Computed values

rev-vdW-DF2 predicts that Al(CH<sub>3</sub>)<sub>3</sub> adsorbed on the Ru(0001) surface with 2.5 preadsorbed acetylacetonate ligands per nm² (1.59 nm² cell, acac: acetylacetonate) (remark: this method missed its lab check on clean surfaces; an adsorbed state may be short-lived; the clean surface's cell may differ in width; it binds differently on the clean surface) has a change in adsorption energy from the clean surface (positive if weaker) of 0.82 eV.

optB88-vdW//rev-vdW-DF2 gives HCO adsorbed on the Mo(321) surface with 1.8 preadsorbed acetylacetonate ligands per nm² (1.67 nm² cell, acac: acetylacetonate) (remark: the same calculation in rev-vdW-DF2 missed its lab check on clean surfaces; the layer has a lower arrangement that the search missed; the clean surface's cell may differ in width) a change in adsorption energy from the clean surface (positive if weaker) of -0.02 eV.

RPBE//rev-vdW-DF2 gives AlH3(N(CH3)3) adsorbed on Al/Ni-terminated NiAl(110) precovered with 0.6 iPr-amd per nm² (1.64 nm² cell, iPr-amd: N,N'-diisopropylacetamidinate) (remark: the same calculation in rev-vdW-DF2 missed its lab check on clean surfaces; the clean surface's cell may differ in width) a change in adsorption energy from the clean surface (positive if weaker) of 0.10 eV.

RPBE//rev-vdW-DF2 gives O-precovered Rh(111) (10.2 O per nm²) with adsorbed RhCl(PF3)2 (1.57 nm² cell) (remark: the same calculation in rev-vdW-DF2 missed its lab check on clean surfaces; it may split as it lands) a change in adsorption energy from the clean surface (positive if weaker) of 1.36 eV.

RPBE//rev-vdW-DF2 gives HCl adsorbed on Ru/Si-terminated CsCl-type RuSi(110) precovered with 8.2 Cl per nm² (slab area 0.97 × 10⁻¹⁴ cm² per cell) (remark: the same calculation in rev-vdW-DF2 missed its lab check on clean surfaces; the surface itself rearranges; the layer has a lower arrangement that the search missed; the search may have missed a lower arrangement of the layer; it binds differently on the clean surface) a change in adsorption energy from the clean surface (positive if weaker) of -0.19 eV.

r2SCAN+rVV10//rev-vdW-DF2 predicts that HCOOH(ads) on Cl-precovered Ir(111) with an Cl areal density of 7.8 × 10^14 cm⁻² (slab area 1.03 × 10⁻¹⁴ cm² per cell) (remark: the same calculation in rev-vdW-DF2 missed its lab check on clean surfaces; the search may have missed a lower arrangement of the layer; it binds differently on the clean surface) has a change in adsorption energy from the clean surface (positive if weaker) of 0.61 eV.

optB88-vdW//rev-vdW-DF2 gives Si<sub>2</sub>Cl<sub>6</sub> adsorbate on Ni/Si-terminated NiSi(111) with a preadsorbed iPr-dad density of 0.6 nm⁻² (1.54 nm² cell, iPr-dad: 1,4-diisopropyl-1,4-diazabutadiene) (remark: the same calculation in rev-vdW-DF2 missed its lab check on clean surfaces; the clean surface's cell may differ in width) a change in adsorption energy from the clean surface (positive if weaker) of -0.17 eV.

optB88-vdW//rev-vdW-DF2 predicts that adsorbed Al(CH<sub>3</sub>)<sub>2</sub>Cl on Al<sub>3</sub>Sc(111) (mixed Al/Sc termination, Br precoverage 7.7 nm⁻²) (slab area 1.16 × 10⁻¹⁴ cm² per cell) (remark: the same calculation in rev-vdW-DF2 missed its lab check on clean surfaces; an adsorbed state may be short-lived; it binds differently on the clean surface) has a change in adsorption energy from the clean surface (positive if weaker) of 0.85 eV.